DFT results

r²SCAN+rVV10 predicts that KPtAs [P213] has a formation energy of -0.61 eV/atom.
r2SCAN gives Y2MgNi3Sb3 [Imm2] (no spin) a formation energy of -0.77 eV/atom.
r²SCAN+rVV10 gives KCu2Te2 [I4/mmm, #139] a formation energy of -0.49 eV/atom.
r²SCAN+rVV10 gives K3Au4Te4 [P-6m2, #187] (no spin) a formation energy of -0.55 eV/atom.
r²SCAN+rVV10 gives ScSn2F7 [Cmcm] a formation energy of -3.11 eV/atom.
r2SCAN gives Na3BO3 [Pmmn] a formation energy of -2.11 eV/atom.
r²SCAN+rVV10 predicts that dipotassium zinc diphosphate [P42/mnm, #136] has a formation energy of -2.42 eV/atom.
r²SCAN+rVV10 gives perovskite potassium trifluoronickelate [Pm-3m, #221] a formation energy of -2.68 eV/atom.